Task: estimate the SOGGA result for Ba2Zn2O2SeTe (P3m1).
Answer: directionally averaged hole effective mass (harmonic mean) 0.316 m0

Task: estimate the rVV10 result for Tl3InH4S4 (P1).
Answer: directionally averaged hole effective mass (harmonic mean) 1.528 m0 and maximum phonon frequency at Γ (simulation cell) 4254 cm-1

Task: estimate the PBEsol+D3(BJ) result for Zn3PCl2I (Pm).
Answer: directionally averaged hole effective mass (harmonic mean) 0.386 m0

Task: estimate the PBEsol result for Lu4C3 (I-43d).
Answer: directionally averaged hole effective mass (harmonic mean) 0.113 m0, shear modulus (VRH average) 47.53 GPa, modulus of elasticity (Hill average) 123.7 GPa, elastic stiffness c11 176.6 GPa and elastic stiffness c12 67.35 GPa

Task: estimate the GLLB-SC result for CaBeAsH (P3m1).
Answer: directionally averaged hole effective mass (harmonic mean) 1.130 m0

Q: What does LDA give for Zr2CN4 (P-3m1)?
A: The directionally averaged hole effective mass (harmonic mean) is 2.836 m0, the shear modulus (VRH average) is 30.90 GPa, the modulus of elasticity (Hill average) is 87.72 GPa, the elastic stiffness c11 is 248.6 GPa and the elastic stiffness c12 is 152.9 GPa.

Task: estimate the PBEsol result for CuZn2AlTe4 (I-42m).
Answer: directionally averaged hole effective mass (harmonic mean) 0.237 m0, shear modulus (VRH average) 24.92 GPa, modulus of elasticity (Hill average) 64.78 GPa, elastic stiffness c11 75.43 GPa, elastic stiffness c12 42.82 GPa and elastic stiffness c13 43.26 GPa

Task: estimate the MN15-L result for ordered Sr0.5Ca0.5S (R-3m).
Answer: directionally averaged hole effective mass (harmonic mean) 0.594 m0

Q: What does PBEsol give for KLiZnSe2 (I-4m2) (remark: doubtful)?
A: The directionally averaged hole effective mass (harmonic mean) is 0.874 m0.

Q: What does LDA give for NaLiSe (P4/nmm) (remark: doubtful)?
A: The directionally averaged hole effective mass (harmonic mean) is 0.546 m0.

Task: estimate the PBEsol result for KLiGa2S4 (I-4).
Answer: directionally averaged hole effective mass (harmonic mean) 1.010 m0, shear modulus (VRH average) 13.94 GPa, modulus of elasticity (Hill average) 36.63 GPa, elastic stiffness c11 72.82 GPa and elastic stiffness c12 27.47 GPa

Q: What does r2SCAN+D3(BJ) give for CuAg3Br4 (P-43m)?
A: The directionally averaged hole effective mass (harmonic mean) is 0.924 m0.

Task: estimate the r2SCAN result for K2ScInCl6 (R-3) (remark: doubtful).
Answer: directionally averaged hole effective mass (harmonic mean) 1.166 m0

Q: What does r2SCAN give for Cu2ZnSiS2Te2 (Fmm2)?
A: The directionally averaged hole effective mass (harmonic mean) is 0.443 m0.

Q: What does r2SCAN+SOC give for Na2AcYS4 (P2/m)?
A: The directionally averaged hole effective mass (harmonic mean) is 0.778 m0.

Q: What does PBEsol give for LiInGe2O6 (R3)?
A: The directionally averaged hole effective mass (harmonic mean) is 2.024 m0, the shear modulus (VRH average) is 95.31 GPa, the modulus of elasticity (Hill average) is 241.2 GPa, the elastic stiffness c11 is 325.8 GPa and the elastic stiffness c12 is 128.6 GPa.

Q: What does AM05 give for BaSrAl4O8 (P1) (remark: doubtful)?
A: The directionally averaged hole effective mass (harmonic mean) is 8.176 m0.

Task: estimate the r2SCAN result for HgZn5S6 (C222).
Answer: directionally averaged hole effective mass (harmonic mean) 0.409 m0

Q: What does r2SCAN give for Ba2CaSbBr2Cl (P4/mmm)?
A: The directionally averaged hole effective mass (harmonic mean) is 0.321 m0.

Q: What does r2SCAN give for RbSnP (R3m)?
A: The directionally averaged hole effective mass (harmonic mean) is 0.403 m0.

Task: estimate the r2SCAN result for Sc2In2Al3N7 (R3m).
Answer: directionally averaged hole effective mass (harmonic mean) 0.646 m0

Q: What does HSE06 give for ordered In0.4Ga0.6N (I-4m2) (remark: doubtful)?
A: The directionally averaged hole effective mass (harmonic mean) is 0.346 m0.

Q: What does r2SCAN+D3(BJ) give for lutetium digermanate (C2/m) (remark: doubtful)?
A: The directionally averaged hole effective mass (harmonic mean) is 2.713 m0.

Q: What does r2SCAN give for Sc2PbZrO6 (R3)?
A: The directionally averaged hole effective mass (harmonic mean) is 6.532 m0.

Task: estimate the r2SCAN result for Pb4SnS3Se2 (I4mm) (remark: doubtful: the gap is so narrow that the bands may be inverted).
Answer: directionally averaged hole effective mass (harmonic mean) 0.195 m0

Q: What does LDA give for Al3P2As (I-4m2)?
A: The directionally averaged hole effective mass (harmonic mean) is 0.306 m0, the shear modulus (VRH average) is 47.08 GPa, the modulus of elasticity (Hill average) is 119.0 GPa, the elastic stiffness c11 is 156.2 GPa and the elastic stiffness c12 is 33.35 GPa.

Q: What does LDA give for ordered Cs0.5Rb0.5AuO2 (Amm2)?
A: The directionally averaged hole effective mass (harmonic mean) is 2.058 m0.

Task: estimate the PBEsol result for Mg3Hg3Se2S4 (Cm).
Answer: directionally averaged hole effective mass (harmonic mean) 0.366 m0, shear modulus (VRH average) 15.33 GPa, modulus of elasticity (Hill average) 42.05 GPa, ν_VRH 0.371 and polycrystalline longitudinal sound velocity 3.757 km/s

Task: estimate the vdW-DF2 result for CsRb3Ca4As2Sb2 (I4mm) (remark: doubtful).
Answer: directionally averaged hole effective mass (harmonic mean) 4.253 m0

Task: estimate the MGGAC result for Ra2MgSeO6 (Fm-3m) (remark: doubtful).
Answer: directionally averaged hole effective mass (harmonic mean) 2.135 m0

Task: estimate the HSE06 result for CsRbAu2I2F4 (Cm) (remark: doubtful).
Answer: directionally averaged hole effective mass (harmonic mean) 1.937 m0

Q: What does PBEsol+D3(BJ) give for ordered ZnSnP1.5Sb0.5 (C2)?
A: The directionally averaged hole effective mass (harmonic mean) is 0.107 m0.